With CCSD(T) with measured sublimation enthalpies, we obtain for the reaction Ru(C6H6)(chd)(g) + 5/2 (CH3)3CNH2(g) → Ru(s) + 39/4 C2H4(g) + 5/2 HCN(g) (chd: 1,3-cyclohexadiene) a heat of reaction at 298 K (ΔH) of 9.19 eV.
With RPBE//rev-vdW-DF2, we obtain for O2 adsorbed on Rh(111) precovered with 2.0 CH2CHCH2 per nm² (1.01 nm² cell) (remark: the same calculation in rev-vdW-DF2 missed its lab check on clean surfaces) an adsorption energy ΔE$_{ads}$ (exothermic negative) of -0.95 eV.
Calculations on one Mg atom on free-standing monolayer 1T-SnS2 with two S vacancies, one in each face and as close as they can be (where it lands, in a periodic sheet of 46 atoms) with HSE06+rVV10 on r²SCAN+rVV10 geometries yield an ε$_{HOMO}$ relative to E$_{vac}$ on the atom's side of -5.99 eV and an absolute LUMO level on the vacuum scale, atom side of -4.49 eV.
Calculations on the transfer of an acetylacetonate ligand from Ir(acac)(CO)* to the Ir(111) surface, leaving Ir(CO)* (acac: acetylacetonate) with harmonic transition-state theory on r²SCAN+rVV10//rev-vdW-DF2 (remark: the same calculation in rev-vdW-DF2 missed its lab check on barriers; the saddle has no imaginary mode on a rigid slab) yield a lg(k$_{fwd}$/s⁻¹) at 200 °C of 6.0, a lg(k$_{fwd}$/s⁻¹) at 300 °C of 7.1, a lg(k$_{fwd}$/s⁻¹) at 400 °C of 7.9 and a log10 of the reverse rate coefficient in s⁻¹ per surface site at 300 °C, for unit coverages of the reacting species of 10.4.
Calculations on a Ga atom (bonded to 4 O at 1.80 to 1.89 Å) (the 4th highest in coupling of 4 such) in amorphous In-Ga-Zn oxide (In:Ga:Zn = 1:3:2) (defect-free, quenched sample 4) with HSE06 on r²SCAN geometries (remark: such values missed their lab check; a learned potential made the glass) yield a ⁷¹Ga quadrupolar coupling constant C_Q of -20.7 MHz.
With PBE0-D3(BJ)//ωB97X-D3(BJ), we obtain for the gas-phase dissociative electron attachment e⁻ + AsH2 → AsH⁻ + H (remark: not checked against measurements) a thermochemical reaction threshold ΔE(0 K) of 1.85 eV.
With r²SCAN ΔSCF, we obtain for Si on In's site next to a vacancy of O in bixbyite In2O3 (space group Ia-3) (charge +3, on the In site with 6 O at 2.13 to 2.23 Å, atom: In with 5 O at 2.10 to 2.25 Å, 2.3 Å from the defect) (remark: such values missed their lab check, which had only other elements) an indium 3d core-electron binding energy minus its value at the same site in the defect-free lattice of 1.56 eV, an In 3d core-level binding energy shift relative to the average over In sites in the perfect crystal of 1.53 eV, an initial-state contribution to the In 3d core-level shift relative to the same site in the perfect crystal of 1.62 eV and a screening contribution to the In 3d binding-energy shift with respect to the corresponding site in the pristine crystal of -0.06 eV.
Calculations on an O atom (bonded to 2 Ga and 1 Zn; 3.39 Å from the defect) at interstitial H (charge -1; as a hydroxyl; nearest metals Ga at 2.6 Å, In at 2.7 Å, In at 2.7 Å, In at 2.9 Å and Zn at 3.0 Å) in reduced-density amorphous InGaZnO$_{4}$ (ρ = 5.24 g cm⁻³) with HSE06 on r²SCAN geometries (remark: such values missed their lab check; a learned potential made the glass; metals trap two of the electrons, and in HSE06 such forms are almost never as stable as charge +1; includes a lasting rearrangement of the glass) yield a ¹⁷O C_Q of 5.45 MHz.
With r²SCAN on HSE06 geometries, we obtain for Co on Hf's site in monoclinic HfO2 (space group P21/c) (charge 0, spin 5/2, about C1 symmetry, nucleus: O with 1 Co at 2.06 Å and 3 Hf at 2.12 to 2.22 Å, 2.06 Å from the atom with the most spin) (remark: a lower, rearranged state exists; in a test radical the isotropic part was over 25% off the all-electron value) an isotropic hyperfine interaction with the oxygen-17 nucleus of -11.7 MHz and an anisotropic part b of the ¹⁷O hyperfine interaction (A∥ = a$_{iso}$ + 2b) of -3.00 MHz.
Calculations on randomly placed Al atoms on Re sites in Al6Re (space group Cmcm) (6.1 per 100 lattice sites, or 43% of the Re sites) with LDA on PBEsol geometries (remark: the perfect host distorts too) yield a DOS at E$_{F}$ of 0.37 states/(eV atom).
With a collision-limit estimate on ωB97M-V//PBE0-D3(BJ), we obtain for the gas-phase reaction Ge(nacnac)2 → Ge(nacnac) + nacnac (nacnac: N,N'-dimethyl-2,4-pentanediiminato) (remark: not checked against measurements; spin-contaminated; a ground state's spin is unsure) an upper limit of log10 k∞ (k∞ in s⁻¹) at 200 °C of 7.8, an upper limit of log10 k∞ (k∞ in s⁻¹) at 300 °C of 10.2 and an upper limit of log10 k∞ (k∞ in s⁻¹) at 400 °C of 11.9.
With transition-state theory on rev-vdW-DF2//r²SCAN+rVV10 (no better than guessing on published processes), we obtain for the initial uptake of (cyclopentadienyl)tris(dimethylamido)hafnium after the inhibitor butylamine (100 Pa; a layer with a one-molecule gap in each cell wherever it stays) on bare Ru(0001) vs. a-HfO$_{2}$ (6.7 OH/nm²) (precursor partial pressure 10 Pa) (remark: this method missed its lab check on sticking probabilities; first steps on ideal surfaces, not a film's selectivity; one patch of a glass that a learned potential made; this approach missed its lab check on selectivity; uptake on Ru(0001) may be too high) a log10 of the ratio of the uptake rate on Ru(0001) to that on HfO$_{2}$ at 150 °C of 0.0.
With ωB97M-V//ωB97X-D3(BJ), we obtain for gaseous SiBr(NMe2)2⁺ (cation of: bromobis(dimethylamido)silicon) a ground-state 2S + 1 value of 1.
With r2SCAN, we obtain for interstitial H near the interface of fully strained Si$_{0.5}$Ge$_{0.5}$ on Si(001) (depth 1.4 Å in Si (interface 1), bonded to 2 Si in charge state +1 and to 1 Si in charge state -1) (remark: one site in one model; the same calculation in HSE06 missed its lab check) an effective correlation energy U_eff at charge state 0 of -0.33 eV.
With ωB97M-V//ωB97X-D3(BJ), we obtain for the gas-phase dissociation Co(EtCp) → Co + EtCp (remark: not checked against measurements; unsure, as CCSD(T) disagrees) a bond strength (BDE, 0 K) of 2.95 eV.
Calculations on the ligand-exchange pathway from WF$_{6}$ + Al(CH$_{3}$)$_{2}$Cl to WClF$_{5}$ + Al(CH$_{3}$)$_{2}$F in the gas phase with transition-state theory with Eckart tunneling on ωB97M-V//ωB97X-D3(BJ) (ωB97X-V for some structures) (remark: not checked against measurements) yield a common logarithm of the high-pressure limiting rate coefficient in cm³ molecule⁻¹ s⁻¹ at 100 °C of -18.9, a common logarithm of the high-pressure limiting rate coefficient in cm³ molecule⁻¹ s⁻¹ at 200 °C of -18.0, a common logarithm of the high-pressure limiting rate coefficient in cm³ molecule⁻¹ s⁻¹ at 300 °C of -17.3 and a common logarithm of the high-pressure limiting rate coefficient in cm³ molecule⁻¹ s⁻¹ at 400 °C of -16.9.